DFT results

According to r²SCAN, monoclinic Pd2Sc3Ge4 (C2/m) has a worst-axis ρ_0λ of 53.0 ×10⁻¹⁶ Ω m².

At the r²SCAN level, Al3Mo4Y2C3 i-MAX phase shows a worst-axis ρ_0λ of 33.4 ×10⁻¹⁶ Ω m².